Simulation summary

| formula | space group | system | theory | calculated energy gap [eV] |
|---|---|---|---|---|
| RbTlGe2Te3 | P213 | - | r²SCAN+rVV10 | 1.45 |
| Gd3In5O12 | P-6m2 | - | HSE06 hybrid DFT | 2.36 |
| KBi2ScTiOs2O12 | P1 | - | HSE06 hybrid DFT | 1.98 |
| CsTiS2 | I-4m2 | - | HSE06 hybrid DFT | 1.58 |
| TaMoCo4ZnGa | P4/mmm | - | r2SCAN meta-GGA | 0.00 |
| K8Ru4Nb3SbO24 | Pm-3m | - | HSE06 hybrid DFT | 0.87 |
| As2O5 | Pnna | - | HSE06 hybrid DFT | 3.82 |
| RhTiS3 | P3 | - | r²SCAN+rVV10 | 0.00 |
| HgThMoSe6 | P-4 | - | r²SCAN+rVV10 | 0.00 |
| KSiC11NF6 | Pm | - | HSE06 hybrid DFT | 0.58 |
| monazite-type CaSeO4 | - | - | DD-r²SCANH with spin-orbit coupling | 7.89 |
| NaBe2BC2 | Pnma | - | HSE06 hybrid DFT | 2.35 |
| Sr3MnAsF5 | P6_3mc | - | HSE06 hybrid DFT | 2.27 |
| Co2Hf2NbN5 | Cm | - | r2SCAN meta-GGA | 0.18 |
| CuP3 | P-4m2 | without spin polarization | r²SCAN+rVV10 | 0.00 |
| AlSi3C3N | P3m1 | - | HSE06 hybrid DFT | 3.56 |
| CoPdAs | P-62m | - | r2SCAN meta-GGA | 0.00 |
| MgAl2Sb2Se4 | P-3m1 | - | HSE06 hybrid DFT | 0.94 |
| Cu2MgGeSe4 | Pc | - | r²SCAN+rVV10 | 0.62 |
| ZnAl2SiN4 | P2_1 | without spin polarization | r2SCAN meta-GGA | 4.19 |
| Na4CdO3 | P21/c | - | HSE06 hybrid DFT | 2.61 |
| MgCN2 | R-3m | - | HSE06 hybrid DFT | 5.05 |
| YAu2O4 | C2/c | - | HSE06 hybrid DFT | 1.87 |
| MnSiO3 | C2/c | - | r²SCAN+U | 3.22 |
| Zn2HfGeO6 | C2/m | - | HSE06 hybrid DFT | 3.85 |
| spinel ZnIn2O4 | - | - | HSE06 hybrid DFT | 2.95 |
| Cd2TeSe | I-42d | - | G0W0 with spin-orbit coupling | 1.48 |
| α-Li3AlF6 | - | - | r²SCAN0 | 12.22 |
| BaNi2SiO6 | P-6m2 | - | r²SCAN+U | 0.00 |
| Cs3NaRu2O8 | P-3m1 | - | HSE06 hybrid DFT | 2.63 |
| Li2InAlTe4 | I-4 | - | r²SCAN+rVV10 | 2.12 |
| Ba2GaO3 | P-31m | - | r2SCAN meta-GGA | 2.01 |